Simulation summary

ordered W₀.₅Mo₀.₅S₁.₅Se₀.₅ [C2/m], atomically thin sheet, number of layers: 1; SCAN+rVV10; mean electron effective mass: 0.38 electron masses
stannite copper cadmium tin selenide [I-42m], N substituting for Se (N(Se)), site fraction 1/16; HSE06 (remark: doubtful: it includes the strain energy of another functional's geometry); substitution energy: 3.3 eV